Simulation summary

At the HSE06 level, mercury arsenide (HgAs4) (P2_12_12_1, #19) shows a computed E_g of 1.1 eV.
According to r2SCAN+rVV10, half-Heusler LuPtBi (F-43m, #216) has a ρ_calc of 13.44 g/cm^3, an energy above the lowest-energy combination of other phases of -169 meV atom⁻¹, a crystal binding energy relative to isolated atoms of 5.51 eV per atom and a DOS at the Fermi level of 0.03 per eV per atom.
At the r2SCAN+rVV10 level, thallium copper selenide (TlCuSe4) (P2_1/c, #14) shows a lattice thermal conductivity along the most conductive direction at 300 K (BTE, r2SCAN) of 0.54 W/(m·K).
At the r2SCAN, of the electrons alone, at long wavelengths level, MgGa6Al5Nb3O24 (Cm, #8) shows a double refraction of 0.409 and a refractive index n of 2.024.
According to HSE06 with spin-orbit coupling, Rb4Sr3Bi(CO3)4SF3 (Pmm2, #25) has a HSE06 band-gap energy (SOC included) of 0.39 eV, a VB-edge spin splitting Δ_v from HSE06 of 342 meV, a coefficient of the k-linear term in the valence-band-edge spin splitting calculated with HSE06 of 5.63 eV Å, a relative weight of the Rashba component in the HSE06 valence-band-edge spin texture of 62 %, a HSE06 VB-edge uniaxial spin fraction of 99 % and an overall single-axis fraction of the VBM spin texture (HSE06) of 99 %.
At the phonons at Γ and the response to a field (r2SCAN) level, cesium copper oxide (CsCu3O2) (P-3m1, #164) (temperature: 900, bands: hse06, carriers: electrons, doping: 19) shows a static permittivity entered in the AMSET transport calculation of 8.0 and an effective polar phonon energy of 11 meV.
At the r2SCAN+rVV10 level, CsLiMg3Bi2Se (Aem2, #39) shows a volume of 31 Å³ per atom.
According to r2SCAN, from the optical spectrum, Mn2Al intermetallic (I4/mmm, #139) has a free-carrier plasma energy of 4.06 eV.
According to HSE06, cesium samarium cadmium telluride (CsSmCdTe3) (Cmcm, #63) (remark: without spin-orbit coupling) has a HSE06 Fermi surface complexity factor for electrons of 1.7, a m_e* (HSE06, lightest direction) of 0.24 m0, a m_e* (HSE06, heaviest direction) of 1.99 m0, a smallest HSE06-calculated vertical energy difference between the electron band and the next band near the CB edge of 0.16 eV, an assured HSE06 conduction-band complexity factor of 1.7 and an assured electron density-of-states effective mass (HSE06) of 0.78 m0.
At the r2SCAN level, Au2Zn3 intermetallic (I4/mmm, #139) shows a ρ_calc of 12.69 g/cm^3, an energy above the lowest-energy combination of other phases of 13 meV atom⁻¹, a crystal binding energy relative to isolated atoms of 2.45 eV per atom and a DOS at the Fermi level of 0.26 per eV per atom.
At the r2SCAN+rVV10 level, Bi2Br5Cl (Pm) shows a ΔH_f of -0.8 eV per atom.
At the r2SCAN level, the (102) surface of ZnBeSiTe4 (I-4) shows a surface energy per unit area of 0.4 J m-2.